Calculated properties

- thermal ALD of Ti5Si3 on Si/Ti-terminated Ti5Si3(0001) from Ti(N(CH3)2)2Cl2, then Si2Cl6, then H2, doses: 10 Pa for 2 s then 100 Pa for 10 s then 100 Pa for 10 s, with 5 s purges: a mean-field microkinetic model on RPBE//rev-vdW-DF2 (worse than guessing on published processes) (remark: this model missed its lab check; growth from the precursor alone may be false; the model has no sink for the precursor's carbon, so any that stays limits growth; some by-products' volatility is assumed; no growth of Ti5Si3; that may be false, as this functional puts deposition too far uphill; not yet steady) net Si growth per cycle (300 °C) -0.0081 atoms/nm², net Ti growth per cycle (300 °C) -0.016 atoms/nm²
- NiSi₂-on-NiSi₂(111) thermal ALD (Si-terminated starting surface, Ni(CH₂CHCH₂)₂ pulse then SiH₂Cl₂ pulse), doses: 10 Pa for 2 s then 100 Pa for 10 s, with 5 s purges: a mean-field microkinetic model on r2SCAN+rVV10//rev-vdW-DF2 (worse than guessing on published processes) (remark: this model missed its lab check; growth from the precursor alone may be false; the model has no sink for the precursor's carbon, so any that stays limits growth; saturation is unsure, as dense layers rebuild the surface; unlimited, CVD-like growth from an endless supply of gas, off the film's composition, with solid C favoured) net Si growth per cycle (300 °C) 0.00 atoms/nm²
- thermal ALD of TiSi on Si-terminated TiSi(210) (axes b < c < a) from Ti(CH3)2Cp2, then SiH2I2, doses: 10 Pa for 2 s then 100 Pa for 10 s, with 5 s purges: a mean-field microkinetic model on optB88-vdW//rev-vdW-DF2 (worse than guessing on published processes) (remark: this model missed its lab check; growth from the precursor alone may be false; the model has no sink for the precursor's carbon, so any that stays limits growth; some by-products' volatility is assumed; no growth of TiSi, with solid SiC favoured; that may be false, as this functional puts deposition too far uphill) net Si growth per cycle (100 °C) 0.00 atoms/nm², net Ti growth per cycle (100 °C) 0.00 atoms/nm², net Si growth per cycle (200 °C) 0.00 atoms/nm², net Ti growth per cycle (200 °C) 0.00 atoms/nm², net Si growth per cycle (300 °C) 0.00 atoms/nm², net Ti growth per cycle (300 °C) 0.00 atoms/nm²
- thermal ALD of ZrSi2 on Si-terminated ZrSi2(021) (axes c < a < b) from ZrI4, then SiH3N(CH3)2, doses: 10 Pa for 2 s then 100 Pa for 10 s, with 5 s purges: a mean-field microkinetic model on r2SCAN+rVV10//rev-vdW-DF2 (worse than guessing on published processes) (remark: this model missed its lab check; some by-products' volatility is assumed; saturation is unsure, as dense layers rebuild the surface; no growth of ZrSi2, with solid Si3N4 favoured; that may be false, as this functional puts deposition too far uphill) net Si growth per cycle (100 °C) 0.00 atoms/nm², net Zr growth per cycle (100 °C) 0.00 atoms/nm²
- WOF₄/SiH₃CH₃ thermal ALD of WSi₂ (WOF₄ dosed first) on Si-terminated t-WSi₂(112) (t = tetragonal), doses: 10 Pa for 2 s then 100 Pa for 10 s, with 5 s purges: a mean-field microkinetic model on RPBE//rev-vdW-DF2 (worse than guessing on published processes) (remark: this model missed its lab check; some by-products' volatility is assumed; saturation is unsure, as dense layers rebuild the surface; no growth of WSi2, with solid C favoured; that may be false, as this functional puts deposition too far uphill) net Si growth per cycle (400 °C) 0.0051 atoms/nm²
- thermal ALD of TiSi2 on Si/Ti-terminated C54-TiSi2(131) (axes a < b < c) from Ti(N(CH3)2)4, then SiHCl3, then H2, doses: 10 Pa for 2 s then 100 Pa for 10 s then 100 Pa for 10 s, with 5 s purges: a mean-field microkinetic model on optB88-vdW//rev-vdW-DF2 (worse than guessing on published processes) (remark: this model missed its lab check; the model has no sink for the precursor's carbon, so any that stays limits growth; some by-products' volatility is assumed; saturation is unsure, as dense layers rebuild the surface; etching, with solid TiN favoured; that may be false, as this functional puts deposition too far uphill; etching may be this functional's error) net Si growth per cycle (300 °C) -0.47 atoms/nm², net Ti growth per cycle (300 °C) -0.23 atoms/nm²
- TaSi₂-on-TaSi₂(10-12) thermal ALD (Si-terminated starting surface, TaCl₅ pulse then SiH₃CH₃ pulse), doses: 10 Pa for 2 s then 100 Pa for 10 s, with 5 s purges: a mean-field microkinetic model on rev-vdW-DF2 (worse than guessing on published processes) (remark: this model missed its lab check; some by-products' volatility is assumed; saturation is unsure, as dense layers rebuild the surface; no growth of TaSi2, with solid SiC favoured; that may be false, as this functional puts deposition too far uphill) net Si growth per cycle (300 °C) 0.00 atoms/nm², net Ta growth per cycle (300 °C) 0.00 atoms/nm²